DFT results

compound, system, functional, remark, result
reaction Rh(cod)(Cp)* → Rh(cod)* + (Cp)* on Rh(111) precovered with 1.3 (Cp) per nm², "1.57 nm² cell, cod: 1,5-cyclooctadiene", harmonic transition-state theory on rev-vdW-DF2, "this method missed its lab check on clean surfaces' barriers; the path may rise further; any barrier to entering the layer is left out; only an estimate, as no saddle converged; may be too fast, as any rise to the separated fragments isn't counted", "log10 of the probability of reaction per impinging gas molecule at 300 °C, provided the layer does not block it -0.1"
Ta(CH3)3Cl2* → Ta(CH3)3Cl* + Cl* on Si-terminated TaSi2(10-12) with 7.9 Cl nm⁻² preadsorbed, slab area 1.53 × 10⁻¹⁴ cm² per cell, harmonic transition-state theory on r2SCAN+rVV10//rev-vdW-DF2, "the same calculation in rev-vdW-DF2 missed its lab check on clean surfaces' barriers; the layer has a lower arrangement that the search missed; the surface itself rearranges; counts from the reactant's rearranged layer; the top may be too high, as its layer is in a higher form than the reactant's; may include a further rebuilding of the surface; no saddle was found on the path; may be too fast, as any rise to the separated fragments isn't counted", "log10 of the probability of reaction per impinging gas molecule at 300 °C, provided the layer does not block it -9.9"
dissociation of adsorbed Al(CH3)3 to adsorbed Al(CH3)2 and CH3 on the Mo(321) surface with (CH3)3CN preadsorbed at a coverage of 3.0 nm⁻², slab area 1.67 × 10⁻¹⁴ cm² per cell, harmonic transition-state theory on optB88-vdW//rev-vdW-DF2, "the same calculation in rev-vdW-DF2 missed its lab check on clean surfaces' barriers; the layer has a lower arrangement that the search missed; the layer rearranges into a higher form than its reference, and a lower one may exist; the search may have missed a lower arrangement of the layer; may be too fast, as any rise to the separated fragments isn't counted", "log10 of the probability of reaction per impinging gas molecule at 300 °C, provided the layer does not block it -0.1"
reaction Ru(C2H5)Cp(CO)2* → Ru(cyclo[CCHCHCHCH])(C2H5)(CO)2* + H* on Ru(10-15) precovered with 8.9 CO per nm², slab area 1.69 × 10⁻¹⁴ cm² per cell, harmonic transition-state theory on RPBE//rev-vdW-DF2, "the barrier may be far too high, as the path may not begin at the reactant's lowest pose; any barrier to entering the layer is left out; may be too fast, as any rise to the separated fragments isn't counted", "log10 of the probability of reaction per impinging gas molecule at 300 °C, provided the layer does not block it -35.8"
the reaction HCOOH* → COOH* + H* on Ir(111) precovered with 1.9 (MeCp) per nm², 1.61 nm² cell, harmonic transition-state theory on rev-vdW-DF2, this method missed its lab check on clean surfaces' barriers; any barrier to entering the layer is left out, "log10 of the probability of reaction per impinging gas molecule at 300 °C, provided the layer does not block it -2.6"
reaction NiCp2* → Ni(Cp)* + (Cp)* on Ni/Si-terminated NiSi(111) precovered with 7.8 Ni per nm², slab area 1.54 × 10⁻¹⁴ cm² per cell, harmonic transition-state theory on optB88-vdW//rev-vdW-DF2, "the same calculation in rev-vdW-DF2 missed its lab check on clean surfaces' barriers; may be too fast, as any rise to the separated fragments isn't counted", "log10 γ at 300 °C, γ = reaction probability per gas-surface collision 0.0"
Co(CO)3(NO)* → Co(CO)2(NO)* + CO* on CH3CH(CH2)CH3-precovered (2.2 nm⁻²) Al/Co-terminated CoAl(110), slab area 0.91 × 10⁻¹⁴ cm² per cell, harmonic transition-state theory on RPBE//rev-vdW-DF2, "any barrier to entering the layer is left out; the saddle is mainly another motion than the bond's breaking; may be too fast, as any rise to the separated fragments isn't counted", "log10 of the probability of reaction per impinging gas molecule at 300 °C, provided the layer does not block it -0.4"
reaction IrCl3* → IrCl2* + Cl* on Si-terminated IrSi(011) (axes b < a < c) precovered with 7.6 Si per nm², slab area 1.57 × 10⁻¹⁴ cm² per cell, harmonic transition-state theory on RPBE//rev-vdW-DF2, "no saddle, as the path falls straight to the products; may be too fast, as any rise to the separated fragments isn't counted", "log10 γ at 300 °C, γ = reaction probability per gas-surface collision 0.0"
cleavage of Al(CH3)2Cl* into Al(CH3)2* and Cl* on the (110) face of Al/Ni-terminated NiAl predosed with 2.4 acac per square nanometre, "1.64 nm² cell, acac: acetylacetonate", harmonic transition-state theory on RPBE//rev-vdW-DF2, "the saddle has no imaginary mode on a rigid slab; may be too fast, as any rise to the separated fragments isn't counted", "log10 of the probability of reaction per impinging gas molecule at 300 °C, provided the layer does not block it -11.7"
Cu(hfac)(cod)(ads) → Cu(cyclo[CCH2CH2CHCHCH2CH2CH])(hfac)(ads) + H(ads) on Al-terminated θ-CuAl2(001) bearing 3.8 CH3 per square nanometre, "1.83 nm² cell, cod: 1,5-cyclooctadiene, hfac: hexafluoroacetylacetonate", harmonic transition-state theory on r2SCAN+rVV10//rev-vdW-DF2, "the same calculation in rev-vdW-DF2 missed its lab check on clean surfaces' barriers; the surface itself rearranges; the search may have missed a lower arrangement of the layer; the barrier may be too low, as DFT didn't follow the whole path; may be too fast, as any rise to the separated fragments isn't counted", "log10 of the probability of reaction per impinging gas molecule at 300 °C, provided the layer does not block it 0.0"